First-principles data

Sc2Se2S [C2/m] | TASK | TASK-calculated energy separation between the lowest direct gap and the fundamental gap 0.76 eV
Mg2SeS [P-4m2] | TASK | TASK-calculated energy separation between the lowest direct gap and the fundamental gap 0.05 eV
wurtzite MgTe [P63mc] | TASK | TASK-calculated energy separation between the lowest direct gap and the fundamental gap 0.00 eV
BaCaMgAs2 [Cmc21, No. 36] | TASK | TASK-calculated energy separation between the lowest direct gap and the fundamental gap 0.18 eV
2H-molybdenum disulfide [P63/mmc, No. 194] | TASK | TASK-calculated energy separation between the lowest direct gap and the fundamental gap 0.70 eV
BaMg3GeN4 [Cm, No. 8] | TASK | TASK-calculated energy separation between the lowest direct gap and the fundamental gap 0.00 eV
MgZn4Se5 [I-4] | TASK | TASK-calculated energy separation between the lowest direct gap and the fundamental gap 0.00 eV
aluminum monotelluride (AlTe) [P63/mmc, No. 194] | TASK | TASK-calculated energy separation between the lowest direct gap and the fundamental gap 1.13 eV
wolframite-type scandium tantalate | TASK | TASK-calculated energy separation between the lowest direct gap and the fundamental gap 0.00 eV
GeSiO4 [P3121] | TASK | TASK-calculated energy separation between the lowest direct gap and the fundamental gap 0.09 eV
AlS [R3m] | TASK | TASK-calculated energy separation between the lowest direct gap and the fundamental gap 0.99 eV
Cu2MnSiS4 [Pmn21, No. 31] | TASK | TASK-calculated energy separation between the lowest direct gap and the fundamental gap 0.04 eV
ordered Mg0.75Zn0.25O [Cm, No. 8] | TASK | TASK-calculated energy separation between the lowest direct gap and the fundamental gap 0.00 eV
Na2CdGeO4 [I-4, No. 82] | TASK | TASK-calculated energy separation between the lowest direct gap and the fundamental gap 0.19 eV
Cu2Ta4O11 [C2/c] | TASK | TASK-calculated energy separation between the lowest direct gap and the fundamental gap 0.20 eV
BaCeN2 [P63/mmc, No. 194] | TASK | TASK-calculated energy separation between the lowest direct gap and the fundamental gap 0.28 eV
tantalum oxynitride (TaON) [C2/m, No. 12] | TASK | TASK-calculated energy separation between the lowest direct gap and the fundamental gap 0.25 eV
MgZn4S5 [P3m1] | TASK | TASK-calculated energy separation between the lowest direct gap and the fundamental gap 0.00 eV
Hg2Ge2AsP3 [C2, No. 5] | TASK | TASK-calculated energy separation between the lowest direct gap and the fundamental gap 0.00 eV
Zn3In2Te6 [R3, No. 146] | TASK | TASK-calculated energy separation between the lowest direct gap and the fundamental gap 0.00 eV
RbLiCeO3 [Cmcm] | TASK | TASK-calculated energy separation between the lowest direct gap and the fundamental gap 0.09 eV
lithium dihydrogen phosphite (LiH2PO3) [Pna21, No. 33] | TASK | TASK-calculated energy separation between the lowest direct gap and the fundamental gap 0.01 eV
Zn3BeS4 [R3m] | TASK | TASK-calculated energy separation between the lowest direct gap and the fundamental gap 0.00 eV
wurtz-stannite Li2CdGeS4 | TASK | TASK-calculated energy separation between the lowest direct gap and the fundamental gap 0.00 eV